Computed values

Compound, Symmetry, Case, Theory, Remark, Result
Zr3SnTe8, P63mc, "neutral Zr interstitial, 24-atom cell", GGA-PBEsol, -, largest displacement magnitude among host-lattice atoms 0.712 Å
Cu4PdPt5, P4/mmm, -, optB88-vdW, doubtful, mean density of states in a window of roughly ±0.2 eV centred on E_F 1.059 states/eV per atom
Sn2Ge2RuP4, P1, -, r²SCAN, -, E_f -0.18 eV per atom
Ni2VNb5, P-4m2, -, SOGGA, -, volume per atom 15.2 A^3/atom
C15 Co2Ti, Fd-3m, -, vdW-DF2, -, net magnetic moment μ 0.34 μB per atom
GaNi2Sc3(110) surface, P4/mmm, 4.5 Å film, MACE-MPA-0 (machine-learned potential), -, surface energy 1.10 J/m^2
orthorhombic ytterbium fluoride, -, -, HSE06, doubtful; 4f levels left out, calculated maximum bandgap in the neighbourhood of the Fermi energy 9.976 eV
Al3FeSc4(110) surface, P4/mmm, 6.8 Å film, r²SCAN, -, mean density of states in a window of roughly ±0.2 eV centred on E_F 0.904 states/eV per atom
CoPtCuAl5, -, "(110) film, about 8 Å thick", HSE06, -, mean density of states in a window of roughly ±0.2 eV centred on E_F 0.288 states/eV per atom; electron spin polarization in an energy window around E_F -3.07 %; maximum local spin moment 1.467 Bohr magnetons
Cu3AsSe4, I-42m, -, GGA-PBEsol, "doubtful: the average over energy may be far from the value at the Fermi level itself, and can even change the other way", mean density of states in a window of roughly ±0.4 eV centred on E_F 0.393 states/eV per atom
Sn2Ni3CuSb, Cm, -, GGA-PBEsol, -, unit-cell parameter a 11.84 Å; b lattice parameter 3.977 Å; unit cell dimension c 5.114 Å; theoretical density 8.684 g cm⁻³; average nearest-neighbor distance ⟨d_NN⟩ 2.503 Å; angle between the a and c axes of the conventional cell 108.0 deg
ZnCu2GeTe4, I-4, "Co dopant on a Cu site (site 2 of 2), 1 in 10", GGA-PBEsol, "doubtful: the moment doesn't fit the electron count, so bands are partly filled on this k-mesh", total magnetization of the cell 1.707 Bohr magnetons; maximum local spin moment 1.398 Bohr magnetons
ordered MoSe1.5S0.5, P-1, -, rVV10, -, E_f -0.55 eV per atom
A15 AuTa3, -, "Cu dopant on an Au site, 1 in 8", r²SCAN+SOC, -, mean density of states in a window of roughly ±0.4 eV centred on E_F 0.988 states/eV per atom
Cu4Pt5Co(110) surface, P4/mmm, 7.7 Å film, GGA-PBEsol, -, surface energy 2.20 J/m^2
SnCdTlKTe4, I222, -, vdW-DF-cx, -, electron band mass 0.30 m₀